[r²SCAN0] cubic F6TaTl (Fm-3m): computed smallest direct gap = 7.56 eV, ρ_calc = 3.94 g cm⁻³, signed distance to the hull of all other phases (positive above) = 21 meV/atom